DFT results

Task: estimate the r²SCAN with HSE06's shift result for amorphous Si–N (48 at.% Si and 52 at.% N, 2.982 g/cc) (remark: a learned potential made the glass; this method failed a lab check: refractive index).
Answer: n (λ = 633 nm) 2.333

Task: estimate the r²SCAN with HSE06's shift result for amorphous In0.66Sn0.24Ge0.1O1.67 (remark: a learned potential made the glass).
Answer: n (λ = 633 nm) 2.088

Task: estimate the r²SCAN with HSE06's shift result for amorphous 53.7In2O3–26ZnO–8.9Ga2O3–11.4SnO2 (mol%) (remark: a learned potential made the glass).
Answer: n (λ = 633 nm) 2.115

Q: What does r²SCAN with HSE06's shift give for amorphous Sn0.54Ga0.23In0.14Zn0.09O1.725 (remark: a learned potential made the glass)?
A: The n (λ = 633 nm) is 2.049.

Q: What does r²SCAN with HSE06's shift give for amorphous Al0.95La0.05O1.5 (remark: a learned potential made the glass)?
A: The n (λ = 633 nm) is 1.693.

Q: What does r²SCAN with HSE06's shift give for amorphous Zn0.4In0.34Sn0.26O1.43 (remark: a learned potential made the glass)?
A: The n (λ = 633 nm) is 2.101.

Task: estimate the r²SCAN with HSE06's shift result for amorphous In0.37Sn0.26Zn0.19Al0.18O1.535 (remark: a learned potential made the glass).
Answer: n (λ = 633 nm) 2.031

Task: estimate the r²SCAN with HSE06's shift result for amorphous Sn0.56Ga0.32Al0.12O1.78 (remark: a learned potential made the glass).
Answer: n (λ = 633 nm) 1.996

Q: What does r²SCAN with HSE06's shift give for amorphous Sn0.48Ge0.2In0.16Zn0.16O1.76 (remark: a learned potential made the glass)?
A: The n (λ = 633 nm) is 2.012.

Q: What does r²SCAN with HSE06's shift give for amorphous In0.51Ga0.19Al0.15Sn0.15O1.575 (remark: a learned potential made the glass)?
A: The n (λ = 633 nm) is 1.992.

Task: estimate the r²SCAN with HSE06's shift result for amorphous In0.76Si0.24O1.62 (remark: a learned potential made the glass).
Answer: n (λ = 633 nm) 1.939

Task: estimate the r²SCAN with HSE06's shift result for amorphous In0.47Zn0.31Sn0.22O1.46 (remark: a learned potential made the glass).
Answer: n (λ = 633 nm) 2.126

Task: estimate the r²SCAN with HSE06's shift result for amorphous Si0.53B0.28Na0.14Ti0.05O1.65 (remark: a learned potential made the glass).
Answer: n (λ = 633 nm) 1.493

Q: What does r²SCAN with HSE06's shift give for amorphous silicon lanthanum aluminum oxynitride (La/(Si+La+Al) = 0.28, Al/(Si+La+Al) = 0.05, N/(N+O) = 0.19) (remark: a learned potential made the glass)?
A: The n (λ = 633 nm) is 1.760.

Q: What does r²SCAN with HSE06's shift give for amorphous B59N33H8 at 2.444 g/cm³ (remark: a learned potential made the glass; this method failed a lab check: refractive index)?
A: The n (λ = 633 nm) is 2.657.

Q: What does r²SCAN with HSE06's shift give for amorphous In0.69Sn0.21Zn0.1O1.56 (remark: a learned potential made the glass)?
A: The n (λ = 633 nm) is 2.146.

Task: estimate the r²SCAN with HSE06's shift result for amorphous In0.85Ge0.15O1.57 (remark: a learned potential made the glass).
Answer: n (λ = 633 nm) 2.086

Q: What does r²SCAN with HSE06's shift give for amorphous Si–C (95 at.% Si and 5 at.% C, 2.349 g/cc) (remark: a learned potential made the glass; this method failed a lab check: refractive index)?
A: The n (λ = 633 nm) is 4.230.

Q: What does r²SCAN with HSE06's shift give for amorphous Sn0.73In0.16Ga0.11O1.86 (remark: a learned potential made the glass)?
A: The n (λ = 633 nm) is 2.068.

Q: What does r²SCAN with HSE06's shift give for amorphous In59Zn27Ga14 oxide (remark: a learned potential made the glass)?
A: The n (λ = 633 nm) is 2.111.

Task: estimate the r²SCAN with HSE06's shift result for amorphous Si-N-H (23 at.% N and 6 at.% H, balance Si, 2.285 g/cc) (remark: a learned potential made the glass; this method failed a lab check: refractive index).
Answer: n (λ = 633 nm) 3.469

Q: What does r²SCAN with HSE06's shift give for amorphous Si–N (85 at.% Si and 15 at.% N, 2.255 g/cc) (remark: a learned potential made the glass; this method failed a lab check: refractive index)?
A: The n (λ = 633 nm) is 3.999.

Task: estimate the r²SCAN with HSE06's shift result for amorphous In0.56Zn0.44O1.28 (remark: a learned potential made the glass).
Answer: n (λ = 633 nm) 2.162

Task: estimate the r²SCAN with HSE06's shift result for amorphous In0.83Mg0.12Sn0.05O1.46 (remark: a learned potential made the glass).
Answer: n (λ = 633 nm) 2.112

Task: estimate the r²SCAN with HSE06's shift result for amorphous Al0.39Zn0.38B0.23O1.31 (remark: a learned potential made the glass).
Answer: n (λ = 633 nm) 1.703

Q: What does r²SCAN with HSE06's shift give for amorphous Zn0.74Hf0.2Sn0.06O1.26 (remark: a learned potential made the glass)?
A: The n (λ = 633 nm) is 2.015.

Task: estimate the r²SCAN with HSE06's shift result for amorphous Ge0.59Ga0.41O1.795 (remark: a learned potential made the glass).
Answer: n (λ = 633 nm) 1.762

Task: estimate the r²SCAN with HSE06's shift result for amorphous B-H-Si (27 at.% H and 10 at.% Si, balance B, 2.203 g/cc) (remark: a learned potential made the glass; this method failed a lab check: refractive index).
Answer: n (λ = 633 nm) 3.250

Task: estimate the r²SCAN with HSE06's shift result for amorphous Zn0.42Sn0.31Zr0.22In0.05O1.555 (remark: a learned potential made the glass).
Answer: n (λ = 633 nm) 2.081

Q: What does r²SCAN with HSE06's shift give for amorphous Sn57In22Zn11Ga10 oxide (remark: a learned potential made the glass)?
A: The n (λ = 633 nm) is 2.082.

Task: estimate the r²SCAN with HSE06's shift result for amorphous Zn0.65Hf0.3In0.05O1.325 (remark: a learned potential made the glass).
Answer: n (λ = 633 nm) 2.007

Task: estimate the r²SCAN with HSE06's shift result for amorphous Si61La23B11Al5 oxynitride with 41% N (remark: a learned potential made the glass).
Answer: n (λ = 633 nm) 1.875